Calculated properties

[PBEsol on HSE06 geometries] wurtzite GaN (P63mc), Mn on Ga's site next to Zn on Ga's site, charge -1, spin 2, about Cs symmetry, nucleus: Mn with 4 N at 1.89 to 2.01 Å, part of the defect and with the most spin (remark: not checked against measurements; the sign means little, as η is near 1): nuclear quadrupole coupling constant of ⁵⁵Mn = 25.9 MHz
[DD-PBE0 on HSE06 geometries] rutile (TiO2), Mn-on-Ti substitution, charge -2, spin 5/2, about D2h symmetry, nucleus: Mn with 6 O at 2.07 to 2.11 Å, part of the defect and with the most spin (remark: not checked against measurements): nuclear quadrupole coupling constant of ⁵⁵Mn = 15.5 MHz
[DD-PBE0 on HSE06 geometries] tetragonal SrTiO3 (No. 140), Mn-on-Ti substitution, charge 0, spin 3/2, about C1 symmetry, nucleus: Mn with 6 O at 1.86 to 1.96 Å, part of the defect and with the most spin (remark: not checked against measurements; some of the distortion may be the host's own; its structure isn't quite that of the measured centre): nuclear quadrupole coupling constant of ⁵⁵Mn = 1.01 MHz